| formula | space group | system | theory | remark | result |
|---|---|---|---|---|---|
| amorphous SiO2 of ordinary density, built by bond switching | - | reaction Si-O + H2O → Si-OH + H-O of one molecule with one Si-O bond, at one 1.62 Å bond picked as typical, with the attacked Si bonded to 4 O, and the leaving O to 2 Si at an angle of 157° to the bond | r2SCAN+rVV10 | this method missed its lab check on reaction energies; the glass is a bond-switching model | Δ_rE relative to the infinitely separated molecule and glass, negative if exoergic 0.49 eV |
| Sn–Ta pair (neutral atoms, isolated) | - | zero of energy at infinitely separated atoms, lowest electronic state obtained | scalar-relativistic PBE0 | not checked against measurements; lacks spin-orbit coupling, which matters here | pair interaction energy at an interatomic distance of 1.1 Å 179.9 eV; pair interaction energy at an interatomic distance of 1.2 Å 118.1 eV; pair interaction energy at an interatomic distance of 1.3 Å 77.70 eV; pair interaction energy at an interatomic distance of 1.4 Å 51.15 eV; pair interaction energy at an interatomic distance of 1.5 Å 33.64 eV; pair interaction energy at an interatomic distance of 1.6 Å 22.03 eV |
| Ge(110) surface with all other surface sites capped by H | - | reaction GeH3C4H9(g) → GeH2C4H9* + H* (dissociative adsorption) at two bonded surface atoms (bare Ge and bare Ge), in-plane supercell area 1.36 nm² | r2SCAN+rVV10 | this method missed its lab check on barriers | energy barrier measured from the adsorbed state 0.69 eV; ΔE‡ measured from the infinitely separated reactants 0.10 eV; backward reaction barrier 2.01 eV; effective energy barrier (largest climb from any state to any later state on the path) 0.69 eV |
| gas-phase reaction Al(tBu)3 + HF → Al(tBu)2F + isobutane | - | - | transition-state theory on r2SCAN-D4//PBE0-D3(BJ) | not checked against measurements; the reactants first form a complex; the barrier from the reactants' complex may be much higher; at the collision or kT/h limit | log10 of the pseudo-first-order rate constant in s⁻¹ at 100 Pa of co-reactant and 200 °C 7.0 |
| the reaction CCHCH2CC* + O* → CCHCHCC* + OH* on Ru(0001) | - | - | rev-vdW-DF2 | - | C-H bond length in the transition state (breaking bond) 1.40 Å; length of the forming H-O bond in the transition state 1.28 Å; magnitude of the TS imaginary frequency with the slab atoms held fixed 1443 cm⁻¹; q_Bader(ads) at the TS -1.69 e; ZPE correction to E_a,fwd -0.16 eV |
| the reaction Ta(N(CH3)2)(NH2)* → Ta(HN(CH3)2)(NH)* on N-terminated ε-TaN(10-11) | - | - | optB88-vdW//rev-vdW-DF2 | this method puts whole depositions too far uphill | ΔE_rxn (species adsorbed separately) 0.30 eV |
| gas-phase dissociative electron attachment e⁻ + Me-amd → CH3NCCH3⁻ + NMe | - | parent molecule: the neutral radical of the N,N'-dimethylacetamidinato ligand | PBE0-D3(BJ)//ωB97X-D3(BJ) | not checked against measurements | thermochemical threshold at 0 K 3.00 eV |
| wurtzite AlN | P63mc | Ag on Al's site, in its lowest form at each charge | r²SCAN | not checked against measurements | algebraically smallest eigenvalue of P_ij, the elastic dipole tensor, in the -1 charge state with E_F at the valence-band edge (positive if the crystal expands) 3.7 eV; intermediate principal double-force moment of the defect (elastic dipole, positive = expansive), charge -1, Fermi level at the top of the valence band 18.1 eV; P_max(q = -1, E_F = E_VBM), largest eigenvalue of the elastic dipole tensor (positive = expansion) 18.1 eV |
| α-aluminum(III) oxide | R-3c | N–N complex (N_O–N_O), ground-state structure at each charge state q | HSE | the supercell may bias an open shell's anisotropy; not checked against measurements | algebraically smallest eigenvalue of P_ij, the elastic dipole tensor, in the +1 charge state with E_F at the valence-band edge (positive if the crystal expands) 0.7 eV; intermediate principal double-force moment of the defect (elastic dipole, positive = expansive), charge +1, Fermi level at the top of the valence band 8.8 eV; P_max(q = +1, E_F = E_VBM), largest eigenvalue of the elastic dipole tensor (positive = expansion) 17.0 eV |
| Σ11 (113)[1-10] symmetric tilt grain boundary in fcc Ir | - | uniaxial strain along the GB normal at 0 K with no lateral strain, 22-site bicrystal supercell, shortest dimension 2.7 Å, 13 Å between GBs, E_cut = 450 eV, zero strain at the clean bicrystal length, positive in tension | RPBE | not fully relaxed | σ_nn(ε = 9.75%) 23.4 GPa; σ_nn(ε = 10.5%) 18.5 GPa; σ_nn(ε = 12%) 21.8 GPa |
| gaseous PH(NH2)⁺ | - | singlet, cation of: amidohydridophosphorus | ωB97X-D3(BJ) | - | net atomic charge of phosphorus in the Hirshfeld scheme 0.61 e; Hirshfeld charge on the terminal H atom bonded to the central P 0.07 e; Hirshfeld group charge q(NH2) of the amido ligand 0.33 e |
| gaseous Ti(NEtMe)⁺ | - | rearranged, cation of: (ethylmethylamido)titanium | ωB97M-V//ωB97X-D3(BJ) | - | multiplicity of the most stable spin state 3 |
| 2H-MoTe2 | P63/mmc | O on Te's site, in the growth that favours it most, with chemical potentials relative to the elements of -3.14 eV for O and -0.35 eV for Te | r2SCAN+rVV10 with HSE06 band edges | the defect may not keep this charge in a larger cell; not checked against measurements | defect formation energy of the -1 charge state for E_F at the valence band edge 2.53 eV |
| BHOH* fragmentation step giving BH* + OH* on an Mo(110) slab | - | - | r2SCAN+rVV10//rev-vdW-DF2 | the same calculation in rev-vdW-DF2 missed its lab check | activation energy from the adsorbed reactant 1.00 eV |
| trinickel aluminide | Pm-3m | boron trapped by the nickel vacancy, boron with 5 Ni in its first coordination shell | RPBE on rescaled r2SCAN geometries | not checked against measurements; run without spin, though r2SCAN would give the crystal moments | interstitial B–vacancy binding energy without zero-point correction (positive = attractive) 0.26 eV; B–vacancy binding energy (relative to interstitial B, positive for attraction, with r2SCAN ZPE correction) 0.28 eV |
| Al3Ru2 | I4/mmm | Os2Al3-type phase, stretched in the [001] direction under uniaxial stress conditions | r²SCAN | - | transverse strain ε_[100] under an applied tensile strain of 1% -0.3 %; transverse strain ε_[100] under an applied tensile strain of 2.5% -0.6 %; transverse strain ε_[100] under an applied tensile strain of 5% -1.2 %; transverse strain ε_[100] under an applied tensile strain of 7.5% -1.8 %; transverse strain ε_[100] under an applied tensile strain of 10% -2.3 %; transverse strain ε_[100] under an applied tensile strain of 12.5% -2.8 % |